Relaxed structures from a DFT study of these cases:
- an O vacancy with added 2 H near the interface of amorphous SiO2 on β-Ga2O3(-201)
- an O vacancy near the interface of amorphous SiO2 on β-Ga2O3(-201)

They can include metastable forms and reference structures, such as a clean host or a free molecule. Learned potentials proposed many of the starting structures, and made any amorphous part.

A periodic cell (Ga60H2O155Si33, charge +2), relaxed in r2SCAN:
250
Lattice="10.5862 0 0 0.3246 10.5813 0 0 0 27.0751" pbc="T T T"
Ga 4.094 6.842 0.299
Ga 7.996 0.614 0.365
Ga 10.273 2.906 0.621
Ga 1.761 4.783 0.68
O 9.783 1.127 0.843
O 3.51 5.184 0.881
O 5.82 7.189 0.894
O 8.057 9.416 0.899
O 8.969 6.548 1.051
O 2.063 0.355 1.227
O 1.422 3.06 1.151
Ga 6.38 8.856 1.278
O 10.76 8.901 1.264
O 6.96 1.655 1.429
O 3.041 8.017 1.386
O 4.123 2.404 1.484
O 6.304 4.498 1.463
O 5.145 10.132 1.512
O 9.092 3.865 1.592
O 0.846 5.987 1.707
Ga 4.566 4.112 2.216
Ga 0.158 0.103 2.269
Ga 5.326 1.233 2.326
Ga 7.454 3.26 2.299
Ga 6.595 6.13 2.318
Ga 9.039 8.479 2.266
Ga 2.482 2.118 2.41
Ga 1.479 7.571 2.414
Ga 3.529 9.632 2.39
Ga 9.705 5.475 2.523
O 7.203 8.017 2.969
O 0.8 1.534 3.337
O 1.714 9.335 3.326
O 9.534 10.073 3.273
O 2.998 3.688 3.433
O 7.969 5.337 3.449
O 5.098 5.701 3.4
O 10.047 7.307 3.418
O 3.5 0.763 3.457
O 5.798 2.899 3.46
O 6.358 0.139 3.66
O 8.526 2.317 3.694
O 4.526 8.58 3.688
O 10.71 4.418 3.771
O 2.308 6.576 3.812
Ga 8.039 0.628 4.153
Ga 10.238 2.706 4.187
Ga 1.85 4.845 4.215
Ga 4.046 6.902 4.234
Ga 6.2 9.065 4.229
Ga 1.563 9.442 5.202
Ga 3.441 0.959 5.286
Ga 5.619 3.103 5.253
Ga 7.801 5.237 5.275
Ga 9.957 7.334 5.271
O 5.106 1.447 5.911
O 7.291 3.588 5.914
O 9.468 5.683 5.936
O 1.031 7.811 5.89
O 3.221 9.878 5.872
O 0.081 0.048 6.03
O 6.62 6.425 6.043
O 8.76 8.529 6.008
O 7.91 0.739 6.059
O 2.292 2.156 6.102
O 10.12 2.831 6.085
O 4.469 4.272 6.092
O 1.696 4.937 6.101
O 3.872 7.058 6.097
O 6.045 9.187 6.071
Ga 9.421 10.052 7.02
Ga 6.135 0.378 7.096
Ga 0.73 1.571 7.061
Ga 8.337 2.473 7.058
Ga 2.923 3.692 7.094
Ga 10.543 4.564 7.092
Ga 5.075 5.817 7.068
Ga 2.104 6.693 7.055
Ga 7.229 7.951 7.075
Ga 4.261 8.82 7.081
O 9.531 1.238 8.09
O 3.297 5.441 8.098
O 5.481 7.58 8.079
O 2.722 8.212 8.127
O 7.647 9.711 8.087
O 4.903 10.361 8.124
O 6.823 1.891 8.217
O 1.137 3.341 8.172
O 8.995 3.954 8.207
O 0.573 6.091 8.16
O 8.261 6.877 8.325
O 10.409 9.002 8.315
O 1.709 0.525 8.356
O 3.929 2.653 8.415
O 6.087 4.766 8.36
Ga 7.797 5.183 8.817
Ga 9.972 7.299 8.823
Ga 1.543 9.409 8.839
Ga 3.413 0.952 8.927
Ga 5.622 3.084 8.94
Ga 9.391 1.383 9.903
Ga 3.109 5.617 9.912
Ga 5.295 7.768 9.905
Ga 7.437 9.898 9.926
Ga 1.006 3.452 10.018
O 4.787 6.077 10.461
O 6.999 8.183 10.453
O 9.126 10.358 10.514
O 0.412 1.836 10.638
O 2.668 3.973 10.643
O 7.664 5.251 10.729
O 2.026 6.847 10.727
O 9.841 7.325 10.704
O 4.212 8.996 10.666
O 1.337 9.482 10.701
O 5.986 0.441 10.829
O 3.172 1.177 10.761
O 5.589 3.309 10.869
O 10.439 4.576 11.034
O 8.368 2.392 11.383
Ga 5.784 5.054 11.629
Ga 8.027 7.107 11.591
Ga 10.25 9.192 11.604
Ga 0.571 6.22 11.719
Ga 2.733 8.414 11.71
Ga 1.516 0.696 11.874
Ga 3.575 2.782 11.853
Ga 8.798 4.238 11.892
Ga 6.434 1.855 12.006
Ga 4.697 10.475 11.958
O 8.713 8.659 12.528
O 6.419 6.476 12.612
O 10.434 0.176 12.674
O 2.977 10.034 12.691
O 4.763 1.667 12.8
O 0.725 7.853 12.849
Ga 9.128 1.349 12.904
O 1.996 2.329 12.874
O 3.715 7.317 12.924
O 4.247 4.493 13.002
O 1.564 5.214 13.034
O 8.964 5.907 12.951
O 5.74 9.41 13.189
O 7.481 0.764 13.359
O 9.779 3.039 13.567
Ga 7.513 9.518 13.583
Ga 1.063 3.588 13.74
H 4.727 4.02 13.711
Ga 5.432 7.663 13.693
Ga 3.086 5.936 13.863
Si 8.386 6.531 14.437
H 9.416 3.234 14.455
O 7.364 7.819 14.525
Si 0.532 7.879 14.477
Si 6.925 3.818 14.799
O 0.827 9.372 14.95
O 9.769 7.172 15.037
O 1.666 6.856 15.094
O 7.769 5.216 15.181
O 4.721 7.195 15.319
O 0.691 4.214 15.421
O 5.414 3.927 15.531
O 9.187 0.34 15.627
O 7.684 2.552 15.563
O 3.089 5.14 15.759
Si 1.443 5.491 16.027
Si 0.422 10.406 16.126
O 1.057 1.127 16.308
Si 8.048 1.218 16.431
O 3.137 2.755 16.418
Si 4.114 4.028 16.499
Si 4.766 7.968 16.726
O 3.807 9.297 16.824
O 6.779 0.308 16.865
O 6.295 8.432 17.072
Si 2.041 1.961 17.325
O 0.835 5.946 17.401
O 0.463 9.488 17.438
O 8.852 1.656 17.746
O 4.178 7.032 17.923
O 4.424 4.477 18.014
Si 6.681 9.726 17.972
O 2.968 1 18.196
O 8.098 4.12 18.176
O 1.234 2.929 18.341
Si 3.738 10.048 18.283
O 9.06 6.429 18.735
Si 4.813 5.861 18.834
O 6.411 6.078 18.775
Si 10.671 6.261 18.82
O 5.295 10.049 18.797
Si 8.399 2.7 18.886
Si 0.927 9.178 18.967
O 7.932 9.466 18.971
Si 7.838 5.429 19.108
O 2.521 9.398 19.149
O 0.688 7.636 19.349
O 7 2.208 19.54
Si 0.562 3.412 19.76
O 0.463 5.025 19.761
O 10.469 10.09 19.815
O 9.662 2.783 19.885
Si 8.92 9.766 20.246
O 4.249 5.914 20.34
O 7.82 4.932 20.639
Si 6.848 1.547 21.028
O 7.991 0.421 21.063
O 1.382 3.024 21.065
O 5.379 0.905 21.206
O 9.039 8.538 21.293
O 3.226 10.312 21.715
Si 7.227 4.325 22.032
Si 4.331 5.594 21.955
O 7.249 2.705 22.077
Si 4.073 0.816 22.159
O 5.666 4.709 22.167
O 3.495 2.303 22.267
O 2.961 4.808 22.338
Si 2.284 3.341 22.371
O 0.821 8.807 22.53
Si 9.761 8.656 22.754
Si 2.103 9.789 22.828
O 4.47 6.881 22.93
O 8.206 4.904 23.167
O 1.139 0.59 23.341
O 9.206 10.009 23.478
O 4.575 0.443 23.645
O 9.265 7.341 23.561
O 1.384 3.12 23.726
O 3.024 9.188 24.01
Si 8.221 6.212 24.123
O 6.686 6.632 24.261
Si 0.848 1.744 24.405
Si 5.172 7.16 24.401
Si 4.365 9.886 24.641
O 9.851 1.618 24.733
O 5.461 8.732 24.739
Si 8.94 0.245 24.872
O 8.694 5.793 25.597
O 4.229 6.613 25.583
O 7.625 0.709 25.661
O 1.579 1.469 25.847
O 9.904 9.71 25.89
O 4.033 10.54 26.09
O 10.803 7.239 26.302
O 1.784 9.397 26.335
Si 2.218 0.206 26.658
O 10.707 4.645 26.708
Si 9.769 6.048 26.746
Si 0.35 8.794 26.677

A periodic cell (Ga60H2O155Si33, charge +2), relaxed in r2SCAN:
250
Lattice="10.5862 0 0 0.3246 10.5813 0 0 0 27.0751" pbc="T T T"
Ga 4.103 6.826 0.296
Ga 8.001 0.602 0.361
Ga 10.275 2.9 0.618
Ga 1.767 4.773 0.68
O 9.784 1.122 0.846
O 3.515 5.174 0.887
O 5.825 7.175 0.9
O 8.061 9.404 0.895
O 8.983 6.552 1.057
O 2.067 0.353 1.226
O 1.42 3.055 1.16
Ga 6.383 8.844 1.273
O 10.772 8.896 1.262
O 6.962 1.643 1.424
O 3.045 8.006 1.376
O 4.124 2.393 1.479
O 6.308 4.489 1.466
O 5.147 10.119 1.504
O 9.093 3.859 1.59
O 0.851 5.975 1.709
Ga 4.57 4.098 2.215
Ga 0.159 0.093 2.265
Ga 5.327 1.22 2.318
Ga 7.457 3.246 2.294
Ga 6.596 6.12 2.326
Ga 9.044 8.461 2.255
Ga 2.484 2.104 2.406
Ga 1.485 7.562 2.408
Ga 3.53 9.621 2.382
Ga 9.708 5.465 2.525
O 7.206 8.006 2.97
O 0.802 1.52 3.337
O 1.717 9.323 3.321
O 9.536 10.056 3.267
O 3.004 3.674 3.434
O 5.103 5.686 3.411
O 10.05 7.295 3.417
O 3.502 0.749 3.451
O 5.798 2.884 3.455
O 7.972 5.328 3.454
O 6.357 0.127 3.654
O 8.525 2.302 3.691
O 4.526 8.568 3.681
O 10.708 4.406 3.773
O 2.313 6.565 3.807
Ga 8.04 0.611 4.145
Ga 10.238 2.691 4.181
Ga 1.852 4.833 4.203
Ga 4.048 6.892 4.232
Ga 6.199 9.055 4.224
Ga 5.614 3.083 5.247
Ga 1.555 9.433 5.195
Ga 3.43 0.946 5.279
Ga 7.798 5.22 5.278
Ga 9.955 7.321 5.265
O 5.096 1.428 5.904
O 7.283 3.572 5.913
O 9.462 5.675 5.943
O 1.03 7.798 5.88
O 3.214 9.864 5.863
O 0.071 0.041 6.014
O 8.757 8.506 6.017
O 7.899 0.709 6.051
O 2.276 2.143 6.083
O 10.107 2.819 6.078
O 4.474 4.252 6.101
O 1.699 4.927 6.09
O 6.62 6.404 6.059
O 3.874 7.045 6.096
O 6.036 9.167 6.067
Ga 8.332 2.45 7.047
Ga 2.106 6.681 7.042
Ga 9.418 10.043 7.014
Ga 6.121 0.35 7.089
Ga 0.717 1.559 7.058
Ga 2.91 3.675 7.078
Ga 10.54 4.545 7.08
Ga 5.072 5.801 7.072
Ga 7.224 7.934 7.078
Ga 4.25 8.811 7.077
O 9.512 1.222 8.084
O 3.3 5.428 8.095
O 0.581 6.073 8.142
O 5.473 7.568 8.089
O 2.714 8.2 8.123
O 7.622 9.666 8.092
O 4.884 10.348 8.122
O 6.812 1.862 8.187
O 1.127 3.328 8.153
O 8.982 3.939 8.201
O 1.699 0.511 8.338
O 10.416 8.987 8.284
O 3.907 2.635 8.393
O 6.082 4.761 8.387
O 8.247 6.866 8.365
Ga 7.8 5.16 8.841
Ga 9.982 7.287 8.775
Ga 1.537 9.402 8.839
Ga 3.392 0.944 8.928
Ga 5.608 3.052 8.883
Ga 9.325 1.385 9.908
Ga 3.091 5.589 9.903
Ga 5.251 7.762 9.902
Ga 7.421 9.83 9.931
Ga 0.959 3.452 10.001
O 4.76 6.078 10.494
O 6.948 8.12 10.544
O 9.115 10.311 10.452
O 0.371 1.835 10.608
O 2.63 3.956 10.634
O 2.035 6.843 10.718
O 9.877 7.342 10.661
O 4.167 8.975 10.672
O 1.319 9.489 10.696
O 5.947 0.374 10.791
O 3.129 1.171 10.76
O 5.571 3.246 10.798
O 7.632 5.261 10.786
O 10.373 4.636 10.912
O 8.27 2.357 11.29
Ga 5.779 4.951 11.499
Ga 8.17 7.105 11.508
Ga 10.242 9.25 11.607
Ga 0.572 6.213 11.672
Ga 2.682 8.418 11.728
Ga 1.463 0.72 11.894
Ga 6.424 1.799 11.93
Ga 3.492 2.763 11.901
Ga 8.841 4.167 11.943
Ga 4.644 10.48 11.926
O 8.708 8.668 12.492
O 10.376 0.211 12.673
O 2.94 10.04 12.692
O 4.756 1.649 12.757
O 6.159 6.264 12.812
O 0.719 7.872 12.83
O 1.923 2.326 12.904
O 8.869 5.986 12.942
Ga 9.114 1.445 12.979
O 4.154 4.395 12.979
O 1.457 5.173 12.994
O 3.635 7.308 12.977
O 5.702 9.402 13.147
O 7.462 0.759 13.322
O 9.683 3.152 13.345
H 6.516 5.694 13.518
Ga 7.485 9.521 13.523
Ga 0.863 3.56 13.739
H 4.673 3.97 13.694
Ga 3.006 5.829 13.776
Ga 5.279 7.755 13.79
Si 8.413 6.597 14.466
O 7.319 7.826 14.462
Si 0.561 7.913 14.465
Si 6.981 3.819 14.824
O 9.767 7.271 15.043
O 0.882 9.396 14.952
O 1.646 6.835 15.052
O 7.755 5.286 15.187
O 0.703 4.21 15.439
O 4.719 7.25 15.417
O 5.441 3.975 15.512
O 9.234 0.377 15.621
O 7.645 2.542 15.602
O 3.105 5.159 15.719
Si 1.455 5.488 16.017
Si 0.467 10.436 16.127
O 1.116 1.142 16.321
Si 8.092 1.236 16.449
O 3.184 2.782 16.421
Si 4.143 4.07 16.479
Si 4.784 8.025 16.811
O 6.836 0.317 16.902
O 3.839 9.361 16.876
O 6.325 8.463 17.126
Si 2.084 2.001 17.33
O 0.873 5.975 17.396
O 0.487 9.522 17.443
O 8.911 1.679 17.754
O 4.437 4.536 17.993
O 4.196 7.099 18.011
Si 6.717 9.76 18.015
O 3.01 1.067 18.238
O 8.133 4.137 18.191
O 1.266 2.974 18.334
Si 3.77 10.114 18.332
O 9.096 6.446 18.741
O 6.44 6.092 18.782
Si 10.711 6.287 18.817
O 5.331 10.098 18.839
Si 8.452 2.718 18.895
Si 4.841 5.886 18.856
Si 0.953 9.215 18.973
O 7.962 9.479 19.012
Si 7.871 5.449 19.117
O 2.539 9.461 19.177
O 0.723 7.667 19.341
O 7.058 2.212 19.551
Si 0.611 3.446 19.762
O 0.511 5.059 19.767
O 10.495 10.116 19.832
O 9.711 2.815 19.898
Si 8.953 9.781 20.276
O 4.288 5.899 20.366
O 7.844 4.96 20.651
Si 6.888 1.567 21.042
O 8.014 0.425 21.104
O 1.447 3.049 21.057
O 5.405 0.956 21.216
O 9.082 8.541 21.307
O 3.264 10.336 21.731
Si 7.264 4.343 22.044
Si 4.366 5.599 21.982
O 7.296 2.725 22.087
Si 4.114 0.834 22.183
O 5.702 4.718 22.204
O 3.517 2.308 22.34
Si 2.311 3.356 22.391
O 2.997 4.819 22.375
O 0.863 8.815 22.54
Si 9.805 8.659 22.764
Si 2.138 9.805 22.837
O 4.503 6.897 22.944
O 8.246 4.919 23.177
O 1.163 0.598 23.356
O 9.242 10.009 23.484
O 4.646 0.419 23.649
O 9.314 7.346 23.578
O 1.378 3.136 23.725
O 3.06 9.201 24.017
Si 8.256 6.227 24.13
O 6.724 6.663 24.256
Si 0.855 1.758 24.408
Si 5.201 7.161 24.419
O 9.859 1.623 24.738
Si 4.397 9.894 24.659
O 5.471 8.726 24.81
Si 8.956 0.246 24.875
O 8.707 5.804 25.609
O 4.261 6.577 25.585
O 7.635 0.704 25.658
O 1.579 1.489 25.857
O 9.915 9.712 25.899
O 4.042 10.577 26.089
O 0.241 7.238 26.308
O 1.798 9.408 26.328
Si 2.225 0.222 26.655
O 10.716 4.642 26.709
Si 0.369 8.796 26.676
Si 9.788 6.051 26.752

A periodic cell (Ga60H2O155Si33, charge +2), relaxed in r2SCAN:
250
Lattice="10.5862 0 0 0.3246 10.5813 0 0 0 27.0751" pbc="T T T"
Ga 4.092 6.83 0.288
Ga 7.989 0.607 0.353
Ga 10.259 2.906 0.612
Ga 1.754 4.775 0.677
O 9.769 1.129 0.844
O 3.5 5.178 0.879
O 5.81 7.181 0.897
O 8.046 9.41 0.887
O 8.975 6.565 1.053
O 2.053 0.357 1.227
O 1.401 3.059 1.162
Ga 6.37 8.85 1.269
O 10.764 8.902 1.26
O 6.942 1.648 1.41
O 3.031 8.007 1.373
O 4.102 2.396 1.472
O 6.288 4.496 1.457
O 5.13 10.121 1.503
O 9.073 3.869 1.575
O 0.835 5.977 1.704
Ga 4.551 4.102 2.205
Ga 9.029 8.463 2.247
Ga 0.141 0.098 2.264
Ga 5.309 1.224 2.308
Ga 7.438 3.251 2.279
Ga 6.576 6.125 2.322
Ga 2.465 2.107 2.406
Ga 1.468 7.565 2.403
Ga 3.513 9.624 2.381
Ga 9.689 5.47 2.52
O 7.19 8.013 2.964
O 0.781 1.523 3.338
O 1.701 9.325 3.319
O 9.518 10.059 3.261
O 3.482 0.754 3.448
O 5.778 2.888 3.439
O 2.985 3.679 3.431
O 7.953 5.334 3.445
O 5.082 5.689 3.404
O 10.034 7.298 3.412
O 6.338 0.132 3.644
O 8.505 2.306 3.675
O 4.508 8.573 3.68
O 10.687 4.409 3.767
O 2.291 6.568 3.803
Ga 8.02 0.616 4.134
Ga 10.214 2.695 4.178
Ga 1.829 4.836 4.199
Ga 4.027 6.896 4.224
Ga 6.181 9.06 4.219
Ga 5.584 3.091 5.227
Ga 1.535 9.432 5.19
Ga 3.402 0.955 5.275
Ga 7.769 5.228 5.269
Ga 9.937 7.316 5.259
O 5.07 1.438 5.893
O 7.254 3.577 5.893
O 9.434 5.674 5.938
O 1.007 7.8 5.882
O 3.188 9.873 5.863
O 0.053 0.039 6.016
O 7.878 0.711 6.039
O 6.589 6.431 6.016
O 8.736 8.504 6.004
O 2.239 2.151 6.071
O 10.069 2.821 6.074
O 4.445 4.258 6.089
O 1.662 4.93 6.086
O 3.843 7.055 6.087
O 6.015 9.184 6.062
Ga 8.3 2.459 7.035
Ga 5.046 5.822 7.042
Ga 2.078 6.683 7.047
Ga 9.395 10.037 6.996
Ga 6.094 0.354 7.078
Ga 0.691 1.565 7.053
Ga 2.868 3.688 7.062
Ga 10.496 4.548 7.088
Ga 7.204 7.931 7.064
Ga 4.226 8.825 7.075
O 9.481 1.213 8.071
O 3.267 5.429 8.084
O 0.548 6.074 8.145
O 5.452 7.586 8.067
O 2.694 8.205 8.123
O 7.611 9.665 8.075
O 4.852 10.365 8.119
O 6.776 1.873 8.16
O 1.068 3.321 8.153
O 8.936 3.94 8.209
O 6.074 4.799 8.322
O 10.388 8.987 8.29
O 1.665 0.525 8.357
O 3.861 2.643 8.361
O 8.222 6.86 8.361
Ga 5.566 3.104 8.771
Ga 9.951 7.286 8.789
Ga 1.513 9.404 8.832
Ga 3.363 0.961 8.942
Ga 7.768 5.164 8.892
Ga 9.332 1.327 9.882
Ga 3.055 5.553 9.902
Ga 5.229 7.74 9.883
Ga 7.437 9.766 9.911
Ga 0.89 3.451 10.008
O 4.733 6.065 10.448
O 6.928 8.087 10.522
O 9.109 10.279 10.472
O 0.324 1.826 10.649
O 2.566 3.921 10.607
O 5.587 3.29 10.665
O 1.996 6.812 10.72
O 9.836 7.33 10.68
O 4.169 8.95 10.697
O 1.311 9.477 10.696
O 5.95 0.305 10.756
O 3.128 1.175 10.784
O 7.574 5.252 10.832
O 10.293 4.613 10.941
O 8.225 2.272 11.324
Ga 8.106 7.069 11.539
Ga 6.342 1.874 11.642
Ga 5.617 4.947 11.603
Ga 10.235 9.188 11.618
Ga 0.534 6.178 11.682
Ga 2.657 8.39 11.714
Ga 1.477 0.696 11.898
Ga 4.653 10.462 11.923
Ga 3.484 2.805 11.985
Ga 8.755 4.189 12.031
O 8.657 8.661 12.484
O 10.371 0.163 12.678
O 4.839 1.63 12.697
O 2.951 10.013 12.695
O 4.202 4.404 12.78
O 6.164 6.376 12.8
O 0.7 7.861 12.83
Ga 9.148 1.438 12.876
O 1.922 2.292 12.945
O 1.42 5.13 12.996
O 8.879 5.983 12.98
O 3.563 7.269 12.981
O 5.706 9.397 13.21
O 9.672 3.115 13.357
O 7.518 0.652 13.492
H 6.505 5.823 13.523
Ga 3.087 5.641 13.625
Ga 7.477 9.356 13.636
Ga 0.847 3.529 13.773
Ga 5.143 7.77 13.784
H 7.142 1.227 14.195
Si 8.48 6.554 14.534
Si 0.62 7.893 14.476
O 7.378 7.759 14.584
Si 7.007 3.826 14.828
O 1.704 6.83 15.04
O 0.933 9.385 14.953
O 9.834 7.246 15.074
O 7.86 5.223 15.246
O 4.745 7.283 15.445
O 7.629 2.41 15.489
O 0.733 4.208 15.458
O 5.548 3.967 15.602
O 3.163 5.117 15.635
O 9.285 0.333 15.689
Si 1.528 5.492 15.985
Si 0.535 10.411 16.145
O 1.173 1.127 16.335
O 3.239 2.771 16.443
Si 8.154 1.214 16.488
Si 4.191 4.07 16.46
Si 4.813 8.057 16.833
O 6.882 0.322 16.941
O 3.882 9.403 16.901
O 6.357 8.481 17.152
Si 2.13 2.001 17.347
O 0.973 5.964 17.391
O 0.568 9.496 17.457
O 8.961 1.742 17.752
O 4.432 4.576 17.977
O 4.221 7.139 18.033
Si 6.751 9.764 18.053
O 8.136 4.149 18.186
O 3.039 1.079 18.286
O 1.287 2.966 18.337
Si 3.809 10.129 18.371
O 9.15 6.437 18.703
O 6.466 6.112 18.775
Si 10.77 6.278 18.791
Si 8.475 2.749 18.912
Si 4.862 5.906 18.85
O 5.371 10.11 18.878
Si 1.006 9.201 18.994
O 8.005 9.479 19.033
Si 7.901 5.474 19.101
O 2.589 9.454 19.214
O 0.766 7.654 19.35
O 7.089 2.209 19.554
Si 0.644 3.448 19.764
O 0.551 5.06 19.762
O 10.54 10.111 19.837
O 9.734 2.84 19.913
Si 8.999 9.788 20.291
O 4.316 5.911 20.364
O 7.877 4.985 20.639
O 8.061 0.439 21.11
Si 6.929 1.576 21.053
O 1.482 3.046 21.057
O 5.449 0.966 21.244
O 9.117 8.546 21.319
O 3.3 10.349 21.747
Si 7.296 4.367 22.032
Si 4.392 5.611 21.978
O 7.339 2.749 22.08
Si 4.15 0.844 22.204
O 5.733 4.734 22.196
O 3.55 2.317 22.36
Si 2.34 3.363 22.393
O 3.025 4.825 22.372
O 0.894 8.825 22.549
Si 9.836 8.669 22.777
Si 2.167 9.817 22.845
O 4.52 6.909 22.943
O 8.275 4.945 23.167
O 1.184 0.609 23.358
O 9.27 10.024 23.485
O 9.339 7.364 23.596
O 4.676 0.425 23.671
O 1.4 3.148 23.724
O 3.082 9.211 24.028
Si 8.271 6.244 24.129
O 6.738 6.678 24.246
Si 0.873 1.772 24.408
Si 5.214 7.168 24.42
O 9.877 1.637 24.739
Si 4.415 9.902 24.676
O 5.483 8.729 24.834
Si 8.97 0.262 24.875
O 7.643 0.722 25.646
O 8.705 5.814 25.611
O 4.269 6.574 25.579
O 1.592 1.501 25.858
O 9.912 9.723 25.904
O 3.723 0.003 26.103
O 0.241 7.247 26.308
O 1.796 9.418 26.324
Si 2.225 0.23 26.658
O 10.709 4.648 26.704
Si 0.368 8.805 26.675
Si 9.786 6.061 26.753
